Calculated properties

r2SCAN+rVV10 gives a Ru atom (in HO2Ru; bonded to H and 2 O, and to C of the surface) of reacted RuO4 (split into HORu (with H from the slab, on C) and 3 × O (on Si)) on Si(111), with one CH3 on each top Si atom (coverage 0.87 per nm²) (remark: other products may be lower) a bond length d(Ru-H) of 1.57 angstrom, a minimum bond distance r_min(Ru–O) of 1.67 angstrom, a distance from Ru to its farthest bonded O neighbor of 2.17 angstrom, a d(Ru–C_surf) of 2.03 angstrom and a z coordinate relative to the highest non-hydrogen atom of the slab without adsorbate of 0.4 angstrom.